electron-induced heterolytic cleavage CoBr(CO)3 → Co(CO)3⁺ + Br⁻ in the gas phase | ωB97M-V//ωB97X-D3(BJ) (remark: not checked against measurements; a ground state's spin is unsure) | thermochemical threshold at 0 K: 6.67 eV
Si(001)-2×1 with H background coverage around the reaction site and one Ga surface atom at the nearest like site not bonded to that site, reaction SiH2Cl2(g) → SiH2Cl* + Cl* (dissociative adsorption) at the two atoms of one dimer (bare Si and bare Si), Ga without H, 2.36 nm² supercell | transition-state theory on HSE06-D3(BJ)//r2SCAN+rVV10 with a ωB97M-V cluster correction (remark: r2SCAN+rVV10 missed its lab check on barriers) | log10(rate/s⁻¹) per free site from the gas at 1 Torr, 400 °C: 4.0 | log10(rate/s⁻¹) per free site from the gas at 1 Torr, 600 °C: 3.4 | log10(rate/s⁻¹) per free site from the gas at 1 Torr, 800 °C: 3.1 | log10(rate/s⁻¹) per free site from the gas at 1 Torr, 1000 °C: 2.9 | log10 of the surface reaction rate constant in s⁻¹, starting from the adsorbed state, at 400 °C: 10.8 | log10 of the surface reaction rate constant in s⁻¹, starting from the adsorbed state, at 600 °C: 11.0
beta-Si3N4 (P6_3/m), defect pair of P replacing Si and a vacancy on the Si sublattice (P_Si–V_Si), charge state -3 | DFT-r2SCAN | mean QTAIM charge q(Si) of 2 atoms 3.1 Å from the centre of the defect: 3.08 e | mean QTAIM charge q(N) of 2 atoms 3.1 Å from the centre of the defect: -2.22 e | mean QTAIM charge q(Si) of 3 atoms 3.4 Å from the centre of the defect: 3.08 e | mean QTAIM charge q(Si) of 2 atoms 4.5 Å from the centre of the defect: 3.07 e
HfCl4 on CH3-terminated Si(111), all top-layer Si dangling bonds capped by CH3, 0.87 intact molecules per nm² | ωB97M-V//r2SCAN+rVV10 (remark: not checked against measurements) | adsorption energy (negative if bound): -0.44 eV
4H-SiC, Ni replacing Si (Ni_Si), 4H polytype, charge -1, spin 3/2, on the hexagonal site of Si, about C3v symmetry, nucleus: Si with 4 C at 1.88 to 1.89 Å, 6.17 Å from the atom with the most spin, mean of 3 alike | DD-PBE0 on HSE06 geometries | net spin within the atom's Voronoi cell: 0.003 electrons
reaction Ti(N(CH3)2)4(g) + Al(C2H5)3(g) → TiAl(s) + 2 HN(CH3)2(g) + 2 CH3NCH2(g) + 3 C2H4(g) + 3/2 H2(g) | CCSD(T) with measured sublimation enthalpies and rev-vdW-DF2's formation energy of the solid | ΔH_r at 298 K: 5.39 eV
gas-phase dissociation InMe2Et⁻ → InMeEt⁻ + CH3 | ωB97M-V//ωB97X-D3(BJ) (remark: not checked against measurements) | reaction energy for dissociation at 0 K: 1.71 eV
gas-phase reaction Si(CH3)3(N(CH3)2) + Si(OCH3)(OSiH3)3 → Si(CH3)3(OSi(OSiH3)3) + N(CH3)3, second reactant: a molecular model of a methoxy group; surface modeled: silica | ωB97X-D3(BJ) | r(Si–O) for the bond formed in the first product: 1.66 Å | Mayer bond order of the new Si-O bond in the first product: 1.03 | net atomic charge on the first product's reaction-site Si from Hirshfeld population analysis: 0.46 e | distance between the newly bonded C and N atoms in the second product: 1.45 Å | MBO(C–N) for the new bond in the second product: 1.01 | C Hirshfeld charge (reaction site, product 2): -0.07 e
reaction C2H4* → 2 CH2* on N-terminated ε-TaN(10-11) | harmonic transition-state theory on RPBE//rev-vdW-DF2 | base-10 logarithm of the forward reaction rate constant in s⁻¹ at 200 °C: -3.9 | base-10 logarithm of the forward reaction rate constant in s⁻¹ at 300 °C: -0.9 | base-10 logarithm of the forward reaction rate constant in s⁻¹ at 400 °C: 1.2 | log10 of the reverse reaction rate per site in s⁻¹ at unit coverages and 300 °C: -4.1 | log10 of the reactive sticking coefficient at 300 °C: -6.5
InGaZnO4 (P2/m), defect pair of Hf replacing In and a vacancy on the Ga sublattice (Hf_In–V_Ga), Ga and Zn ordered in rows, charge -1, spin 1/2, on the In site with 6 O at a mean 2.19 Å, about C1 symmetry, nucleus: In with 6 O at 2.13 to 2.22 Å, 4.87 Å from the atom with the most spin | PBEsol on HSE06 geometries (remark: the isotropic part lacks core polarization) | indium-115 isotropic HFC constant: -10.2 MHz | b(¹¹⁵In) (A∥ = a + 2b): 0.42 MHz
HfO2, recoiling O atom, monoclinic baddeleyite structure, axes a < b < c, β = 99°, bonded to 4 Hf, 192-atom cell at 0 K, kicked about 3° off the line of one of its bonds, towards that neighbour, 3° from pointing at a bonded neighbour, 53° from the c axis, on a line that passes 0.1 Å from the Hf atom 2.1 Å ahead, one trajectory after a recoil of 35.7 eV | r2SCAN molecular dynamics (remark: the pseudopotentials are a few % off in the closest collision) | kinetic energy of the primary knock-on atom at 27.86 fs: 10.69 eV | kinetic energy of the primary knock-on atom at 41.82 fs: 4.92 eV | kinetic energy of the primary knock-on atom at 62.64 fs: 1.13 eV | kinetic energy of the primary knock-on atom at 93.02 fs: 0.83 eV | kinetic energy of the primary knock-on atom at 140.23 fs: 0.38 eV | kinetic energy of the primary knock-on atom at 207.71 fs: 0.27 eV
IrAl (Pm-3m), 0.2 at.% Ir-rich | PBEsol + dilute-defect thermodynamics (remark: the same calculation in r2SCAN missed its lab check on diffusion in compounds; pairs of vacancies form at almost no cost in this crystal; a lower path may exist) | total effective activation energy for diffusion by vacancy pairs (divacancies) at 300 °C, formation plus migration: 3.34 eV | effective activation energy for diffusion via the Al interstitial at 300 °C (formation + migration): 9.00 eV
unimolecular decomposition of HOCl(g) to ClO(g) and H(g) | CCSD(T)//ωB97X-D3(BJ) (remark: not checked against measurements) | bond dissociation energy at 0 K: 4.04 eV
a-HfO2/a-SiO2 stack, O vacancy (charge +2; 5.5 Å into the amorphous HfO2 from the interface; nearest its centre are O at 2.1 Å, Hf at 2.2 Å and Hf at 2.3 Å) in a stack | PBEsol on HSE06 geometries (remark: atoms' shifts narrowly missed their lab check; one small model of the interface) | initial-state contribution to the defect-induced O 1s binding-energy shift of an atom 2.6 Å from the defect's center: 0.50 eV | initial-state contribution to the defect-induced O 1s binding-energy shift of an atom 2.7 Å from the defect's center: 0.72 eV | change in O 1s binding energy on introducing the defect (initial-state model, 2-atom average at 3.0 Å from the defect centre): 0.24 eV | change in O 1s binding energy on introducing the defect (initial-state model, 2-atom average at 3.1 Å from the defect centre): 0.33 eV | initial-state O 1s core-level shift (CLS) in binding energy due to the defect for a single atom at 3.6 Å from its centre (lower in value of 2 inequivalent sites there): 0.16 eV | change in O 1s binding energy on introducing the defect (initial-state model, single atom, higher in value of 2 kinds of site 3.6 Å from the defect centre): 0.48 eV
Gd in place of Zr at the 180° domain wall on (100) in polar orthorhombic (Pca21) ZrO2, with the tetragonal pattern reversed and the polar layers in register, charge -1, defect at (0, 0, 0) of the non-polar parent's cell, one defect per 51 Å² of wall, wall moving with oxygen crossing the cation plane | HSE06 on r2SCAN+rVV10 geometries (remark: not checked against measurements; uncorrected for its images' field, which can attract the wall) | energy barrier for the domain wall to step through the defect in the easier direction: 0.026 eV | energy barrier for the domain wall to step through the defect in the harder direction: 0.218 eV | highest overall energy barrier for domain-wall motion past the defect in the easier direction: 0.285 eV | overall DW propagation barrier across the defect site (harder direction): 0.285 eV
pseudomorphic W overlayer on V(110), 3 ML | r2SCAN+rVV10 (remark: the slab's magnetism may be an artefact) | vacuum level relative to the Fermi level: 5.24 eV | shortest bond from the contact layer to a substrate V atom: 2.68 Å | Bader charge q per atom, first atomic layer: -0.27 e | layer-resolved Hirshfeld spin moment per atom of the top layer, absolute value: 0.00 Bohr magnetons | d-band center of the top layer relative to the Fermi level: -0.08 eV
the gas-phase dissociative electron attachment e⁻ + BaCl2 → BaCl + Cl⁻ | ωB97M-V//ωB97X-D3(BJ) (remark: not checked against measurements) | thermochemical threshold at 0 K: 1.50 eV
F in place of one Si atom 5.1 Å below the Si-terminated C49-TiSi2(021) surface, axes a < c < b | rev-vdW-DF2 (remark: the real surface would probably be partly covered by its own adatoms) | vertical offset of F above the highest atoms of the clean substrate: -4.56 Å | deviation of the fluorine atom from the regular lattice position: 0.80 Å | distance between F and the closest Si atom: 1.86 Å | Bader charge on F: -0.91 e | largest host-lattice atomic displacement u_max: 0.14 Å
CoCl2 surface with (10-14) orientation, reaction Co* + Cl* + HNMe2(g) → Co(NMe2)* + HCl(g) at a top Co atom (originally bonded to 5 Cl), surface area of 1.49 nm² per cell | r2SCAN+rVV10 (remark: not checked against measurements) | reaction energy ΔE for taking up the ligand: 0.62 eV
YIr4B4 (P4_2/n) | DFT-r2SCAN | lattice parameter a: 7.605 Å | unit cell dimension c: 3.960 Å [expt.: a = 7.547, c = 3.98 Å (NdCo4B4 type, X-ray diffraction)]
GaF3(01-12) at its fivefold site, reaction GaCl2* + F* + SiCl4(g) → GaCl3* + SiFCl3(g) at a top Ga atom (originally bonded to 5 F), 2.01 nm² cell | ωB97M-V//r2SCAN+rVV10 (remark: not checked against measurements; a state may be metastable) | reaction energy ΔE for taking up the ligand: 0.15 eV
amorphous In-Zn-O with In:Zn = 1:3, O atom (bonded to 1 In and 3 Zn at 1.93 to 2.09 Å), undefected host, quenched structure no. 1 | HSE06 on r2SCAN geometries (remark: such values missed their lab check; a learned potential made the glass) | NQCC C_Q for ¹⁷O: -2.34 MHz
amorphous SiO2 with 4.1 OH/nm², reaction [C7H17NO2Si]H* + MoO2Cl2 → [C7H17NO2Si]MoO2Cl* + HCl at a full inhibitor layer of (3-aminopropyl)triethoxysilane (bound by APTES + H* → SiC7H18NO2* + C2H6O; 1.4 per nm²), less one molecule per cell,, 1.45 nm² periodic slab, gas held at 10 Pa | transition-state theory on ωB97M-V//r2SCAN+rVV10 (remark: not checked against measurements; one patch of a glass that a learned potential made; the slab has a lower form; with estimated vibrations) | log₁₀ of the net reaction rate per surface site (s⁻¹) at 250 °C, side reactions ignored: -1.7 | log₁₀ of the net reaction rate per surface site (s⁻¹) at 400 °C, side reactions ignored: -1.3 | log₁₀ of the net reaction rate per surface site (s⁻¹) at 550 °C, side reactions ignored: -1.1
N on O's site in amorphous Ga-Zn oxide (Ga:Zn = 5:1), at an O site originally bonded to Ga at 1.81 Å, Ga at 1.84 Å, Zn at 2.08 Å | HSE06 (relaxed in HSE06) (remark: a learned potential made the glass; not checked against measurements, and a related check on crystals missed; the RPA puts such levels lower in energy; one site in one model) | (1+/1-) defect level below the bottom of the conduction band: 1.67 eV